With DFT-r2SCAN, we obtain for an In atom (neighbours O at 2.09, 2.11, 2.15 and 2.21 Å; nearest metal In at 3.15 Å; 2.01 Å from the defect) with the most spin in its sphere at an O vacancy holding one H (charge 0; as H on metal; the missing O was bonded to 2 In, 1 Ga and 1 Zn; nearest metals In at 2.0 Å, In at 2.1 Å, In at 2.5 Å, Zn at 2.6 Å and Ga at 3.2 Å) in amorphous In-Ga-Zn-O (In:Ga:Zn = 3:1:1) (remark: a learned potential made the glass; this form is never the stable one in HSE06) a net s spin on the atom (in its PAW sphere) of 0.079 electrons, a net p spin on the atom (in its PAW sphere) of 0.063 electrons and a net d spin on the atom (in its PAW sphere) of 0.009 electrons.

Calculations on the etch step (*O)(*Si)(*SiF)SiF + HF(g) → (*Si)(*SiF)SiF2···*OH (HF adding across the Si-O back bond; O inserted in one of its back bonds) on Si(100)-(2×1):F with one F per dimer atom (1.18 nm² slab model) with transition-state theory on r²SCAN+rVV10 (remark: this method missed its lab check on barriers) yield a log10 of the rate of crossing the barrier in s⁻¹ (from the gas at 1 Torr, per free site, 25 °C) of -8.5, a log10 of the rate of crossing the barrier in s⁻¹ (from the gas at 1 Torr, per free site, 250 °C) of -3.8, a log10 of the rate of crossing the barrier in s⁻¹ (from the gas at 1 Torr, per free site, 600 °C) of -1.1, a log10 of the rate constant of crossing the barrier in s⁻¹ (from the adsorbed state, 25 °C) of -6.1, a log10 of the rate constant of crossing the barrier in s⁻¹ (from the adsorbed state, 250 °C) of 1.6 and a log10 of the rate constant of crossing the barrier in s⁻¹ (from the adsorbed state, 600 °C) of 5.6.

With r²SCAN+rVV10//rev-vdW-DF2, we obtain for the reaction AlH(acac)* → AlH* + acac* on Al-terminated RuAl(100) (acac: acetylacetonate) (remark: the same calculation in rev-vdW-DF2 missed its lab check; an earlier saddle may be higher; the saddle is mainly another motion than the bond's breaking) an activation barrier from the adsorbed reactant of 1.80 eV.

Calculations on the first transition state in the aqueous oxidation of the Si-Ge bond of SiH2(GeH3)-GeH3 (a cluster model of SiGe) by HO2⁻ (3 further explicit waters, etchant at 1 mol/L, multistep oxidation; at this point: Si-O forms) with B3LYP-D4/C-PCM yield a Si-Ge distance (bond to the leaving group) of 2.391 Å, a magnitude of the imaginary frequency of 86 cm-1, a Si-O distance (forming bond) of 2.319 Å and an angle between the forming bond and the bond to the leaving group of 81 degrees.

With PBEsol ΔSCF on HSE06 geometries, we obtain for an Al atom (bonded to 4 O at 1.72 to 1.88 Å; 1.8 Å into the amorphous Al2O3 from the interface) in a stack of As-terminated In0.5Ga0.5As(001)/Al2O3 heterostructure (remark: atoms' shifts narrowly missed their lab check; one small model of the interface; the alloy is an ordered stand-in; the frozen core made Al's shifts 12% off in test molecules) a core-level Al 2p binding-energy shift (relative to the mean line inside the amorphous Al2O3) of -0.55 eV, an initial-state part of the Al 2p shift (relative to the mean line inside the amorphous Al2O3) of -0.08 eV and a final-state (screening) part of the Al 2p shift (relative to the mean line inside the amorphous Al2O3) of -0.47 eV.

With DFT-r2SCAN, we obtain for an In atom (neighbours O at 2.10, 2.11, 2.12, 2.14 and 2.36 Å; nearest metal Ga at 3.22 Å; 4.22 Å from the defect) at an O vacancy holding one H (charge 0; as H on metal; the missing O was bonded to 1 In, 1 Ga and 2 Zn; nearest metals In at 2.0 Å, In at 2.0 Å, Zn at 2.1 Å, Ga at 2.6 Å and Zn at 3.3 Å) in amorphous In-Ga-Zn-O (In:Ga:Zn = 1:1:2) (remark: a learned potential made the glass; it may ionize in a larger cell; this form is never the stable one in HSE06) a net s spin on the atom (in its PAW sphere) of 0.006 electrons, a net p spin on the atom (in its PAW sphere) of 0.002 electrons and a net d spin on the atom (in its PAW sphere) of 0.000 electrons.

With rev-vdW-DF2, we obtain for IrCp adsorbed on Si-terminated IrSi(011) (axes b < a < c) a shortest bond from adsorbate Ir to surface Si of 2.34 Å, a shortest bond from adsorbate Ir to surface Ir of 2.79 Å, a longest Ir-C bond length within the adsorbate of 2.26 Å and a longest C-C bond length within the adsorbate of 1.44 Å.

Calculations on the complex formed by substitutional Sc on the Hf site and an interstitial H atom in monoclinic ZrHfO4 in Pc (polar orthorhombic phase, Hf and Zr in alternate (001) planes, charge +1, C1 symmetry, local vibrational mode: the 2nd highest of 3, a bend or wag of H across its bond to O) with DFT-r2SCAN yield an isotope shift of the harmonic wavenumber (¹⁸O in place of ¹⁶O at an O 0.98 Å from the defect's H) of -2.2 cm-1.

With r²SCAN+rVV10, we obtain for HCOOH on the fully Si–OH terminated 4H-SiC(0001) surface (molecularly adsorbed at 1.02 per nm²) (remark: not checked against measurements; an idealized termination) an adsorption energy (negative if bound) of -0.63 eV.

With PBEsol ΔSCF on r²SCAN geometries, we obtain for a Ti atom (bonded to 3 O at 2.02 to 2.33 Å and 3 N at 2.07 to 2.10 Å; in the electrode's outer plane) in a stack of TiN(111)/HfO2(001)/TiN(111) heterostructure with HfO2 in the monoclinic phase (remark: atoms' shifts narrowly missed their lab check; one small model of the interface) a core-level Ti 2p3/2 binding energy (from the Fermi level, calibrated to one measured line) of 455.50 eV, a core-level Ti 2p binding-energy shift (relative to the mean line inside the electrode) of -0.14 eV, an initial-state part of the Ti 2p shift (relative to the mean line inside the electrode) of 0.03 eV and a final-state (screening) part of the Ti 2p shift (relative to the mean line inside the electrode) of -0.17 eV.

With DFT-r2SCAN, we obtain for an O atom (bonded to 4 In; 3.91 Å from the defect) at an O vacancy (charge +2; the missing O was bonded to 3 In; nearest metals In at 2.2 Å, In at 2.2 Å, In at 2.8 Å, In at 3.3 Å and In at 3.6 Å) in a-In-Zn-O (cation ratio In:Zn = 2:1) (remark: such values missed their lab check; a learned potential made the glass; includes a lasting rearrangement of the glass) a quadrupole coupling C_Q of ¹⁷O of 1.37 MHz and a field-gradient asymmetry η of 0.68.

Calculations on the transition state for formation of GeCl3SiH3 and SiH3Cl from GeCl4 and Si2H6 by homogeneous vapor-phase silylation (singlet reaction channel) with ωB97X-D3(BJ) yield a magnitude of the imaginary frequency of 273 cm-1, a Ge-Si distance (additional bond between the two reactants) of 2.81 Å, a Ge-Si Mayer bond order (additional bond between the two reactants) of 0.29 and a total Hirshfeld charge on the first reactant's atoms of -0.18 e.

With ωB97X-D3(BJ), we obtain for the gas-phase transition state leading from HfI4 + C6H5OH to Hf(OC6H5)I3 + HI (singlet path; second reactant: a molecular model of a phenolic hydroxyl; surface modeled: an oxidised carbon mask, or a resist) a Hf-I distance (breaking bond) of 3.06 Å, a Hf-I Mayer bond order (breaking bond) of 0.43, a H-O distance (breaking bond) of 1.44 Å, a H-O Mayer bond order (breaking bond) of 0.18, a Hf-O distance (forming bond) of 2.01 Å and a Hf-O Mayer bond order (forming bond) of 0.80.

Calculations on B on Si's site next to P on Si's site in beta-Si3N4 in P63/m (in its lowest form at each charge) with DFT-r2SCAN (remark: the pair may not be bound; not checked against measurements) yield a lowest principal value of the elastic dipole (positive if it expands the crystal) (charge -2, Fermi level at the valence band top) of -15.3 eV, a middle principal value of the elastic dipole (positive if it expands the crystal) (charge -2, Fermi level at the valence band top) of -5.3 eV and a highest principal value of the elastic dipole (positive if it expands the crystal) (charge -2, Fermi level at the valence band top) of -1.1 eV.

Calculations on the reaction MoOCl2* → MoOCl* + Cl* on Mo/N-terminated β-Mo2N(001) with RPBE//rev-vdW-DF2 yield an activation barrier from the adsorbed reactant of 0.01 eV.

Calculations on W(CH3)3 surface species on an WSi2(112) slab (tetragonal, Si-terminated) with rev-vdW-DF2 (remark: this method missed its lab check; some starts fell apart, so it may be short-lived) yield a formation energy (against W(s), CH4(g) and H2(g)) of 2.63 eV.

Calculations on the gas-phase dissociative ionization e⁻ + CoClBr → CoBr + Cl⁺ + 2 e⁻ with r²SCAN-D4//ωB97X-D3(BJ) (remark: not checked against measurements) yield a thermochemical threshold energy at 0 K of 17.32 eV.

Calculations on an unsupported monoclinic θ-Al2O3(001) film (C2/m, 6 cation layers) (indexed on a 11.8 × 2.9 × 5.6 Å cell, 2×1 cell, with 1 × (3 O replaced by 2 N) on each face per 34 Å² cell) with r²SCAN+rVV10 (remark: not checked against measurements) yield an effective coordination number in cation layer 1 (counted from the surface, mean of both faces) of 3.8, an effective coordination number in cation layer 2 (counted from the surface, mean of both faces) of 4.6 and an effective coordination number in cation layer 3 (counted from the surface, mean of both faces) of 4.9.

With rev-vdW-DF2, we obtain for In_3 on the (101) face of α-cristobalite SiO2, single silanol number 4.9 OH/nm² (adsorption only, no surface reaction) (remark: the same calculation in r2SCAN+rVV10 missed its lab check; may include a change of the surface itself) an energy of the heaped or upright form less the flat-lying form of 0.09 eV.

With rev-vdW-DF2, we obtain for atomic H adsorbed on Ni/Si-terminated NiSi(111) precovered with 1.9 acac per nm² (1.54 nm² cell, acac: acetylacetonate) (remark: this method missed its lab check on clean surfaces) a formation energy (against H2(g)) of -0.58 eV.

With DFT (LDA), we obtain for perovskite-phase SrTiO3 with Hf occupying 1 of the Ti sites in 4 formula units ((110)-oriented film under 0% biaxial strain, space group P1) (remark: not checked against measurements; for one orientation of the dopants) a strain energy relative to the stress-free cell of 4.1 meV per formula unit and a mean in-plane stress (positive if tensile) of -0.8 GPa.

With DD-PBE0, we obtain for interstitial O2 in amorphous Ga-Zn-O (Ga:Zn = 1:5) (at a site beside a void where it rests at charge 0 as a triplet O2 molecule, with O bonded to Zn at 2.29 Å, and O bonded to Zn at 2.44 Å) (remark: a learned potential made the glass; not checked against measurements, and a related check on crystals missed; one site in one model; includes a lasting rearrangement of the glass) a transition level below conduction band (0/-2) of 1.22 eV and a transition level below conduction band (-1/-2) of 1.12 eV.

Calculations on the Σ3 (112)[1-10] symmetric tilt grain boundary in bcc W with DFT-r2SCAN yield a shortest W-W distance of 2.72 Å.

With ωB97M-V/SMD//B3LYP-D4, we obtain for the third transition state in the aqueous cleavage of the Si-O bond of SiF3-OGe(OH)3 (a cluster model of SiGe's oxide) by F⁻ (3 further explicit waters, etchant at 1 mol/L, associative path; at this point: 3 H transfers) a Si-O Wiberg bond order (bond to the leaving group) of 0.50, an intrinsic atomic orbital charge on the central Si of 1.95 e and an intrinsic atomic orbital charge on the leaving O of -0.95 e.

Calculations on the gas-phase dissociative electron attachment e⁻ + IrMeCl2 → IrCl2⁻ + CH3 with PBE0-D3(BJ)//ωB97X-D3(BJ) (remark: not checked against measurements) yield a thermochemical threshold energy at 0 K of -0.56 eV.

Calculations on Sn_In + H near the interface of amorphous Al2O3 on amorphous In3GaZn2O8 (6.6 Å into the a-In3GaZn2O8 from interface 1) with DFT-r2SCAN (remark: one site in one model; not checked against measurements) yield a binding energy (positive if bound) relative to a free H atom (Fermi level at the VBM of amorphous In3GaZn2O8) of 4.34 eV, a binding energy (positive if bound) relative to a free H atom (Fermi level at mid-gap of amorphous In3GaZn2O8) of 3.75 eV and a binding energy (positive if bound) relative to a free H atom (Fermi level at the CBM of amorphous In3GaZn2O8) of 3.15 eV.

With optB88-vdW//rev-vdW-DF2, we obtain for the O-transfer step from adsorbed CCCHCHCHO to the Cu(111) surface, CCCHCHCHO* → CHCHCHCC* + O* (remark: not checked against measurements) a reaction energy (each species adsorbed separately) of 0.66 eV.

Calculations on an O atom (neighbours Ga at 1.85 Å (which has 4 O), Zn at 2.03 Å (4 O), Zn at 2.07 Å (4 O), Zn at 2.09 Å (4 O)) in amorphous InGaZnO4 (cooled at 3 K/ps) (defect-free, quenched sample 4, 1 eV broadening, energy scale calibrated to ZnO's measured peak) with r²SCAN with a full core hole (remark: not checked against measurements; a learned potential made the glass) yield a peak cross-section of the O K-edge absorption (1st of 2 peaks) of 1.28 Mb and a peak cross-section of the O K-edge absorption (2nd of 2 peaks) of 0.82 Mb.

Calculations on the reaction O-H* + HfCp2Cl2 → O-Hf(C5H5)Cl2* + CpH (HfCp2Cl2 = dichlorobis(cyclopentadienyl)hafnium) on TiN(111) surface with a full O monolayer at bulk-continuation N sites, one in three O present as O-H (slab cell with a surface area of 0.93 nm²) with RPBE//r²SCAN+rVV10 (remark: not checked against measurements) yield a reaction energy (from the separated reactants to the adsorbed products) of 0.50 eV, a reaction energy (from the separated reactants to the separated products) of 0.12 eV and a desorption energy of the gaseous product of -0.38 eV.

With r²SCAN-D4//ωB97X-D3(BJ), we obtain for the gas-phase ion-pair process e⁻ + SiCl(NCO) → SiCl⁺ + NCO⁻ + e⁻ (remark: not checked against measurements) a thermochemical threshold energy at 0 K of 8.75 eV.

Calculations on substitutional Al on the Ga site at a pure-screw threading dislocation (b = c) in hexagonal GaN in P63mc (b = [0001], line direction [0001], lowest-energy core found, one defect every 10.4 Å along the line) with dielectric-dependent r²SCAN hybrid on r²SCAN geometries (remark: the same calculation in r2SCAN missed its lab check in Si) yield a binding energy to the dislocation (positive if they attract, charge 0) of 0.09 eV.

Calculations on Si on Hf's site next to Ti on Hf's site in monoclinic HfO2 in P21/c (charge 0, C1 symmetry, atom: the defect's Si, with 4 O as neighbours) with DFT-r2SCAN yield a single-atom (Einstein) wavenumber (stiffest axis, with all other atoms held) of 624 cm-1, a single-atom (Einstein) wavenumber (middle axis, with all other atoms held) of 606 cm-1 and a single-atom (Einstein) wavenumber (softest axis, with all other atoms held) of 500 cm-1.